1. LuCo4Au (F-43m): MACE-MPA-0 (machine-learned potential) (remark: without LO-TO splitting) highest optical phonon frequency at Γ 213 cm^-1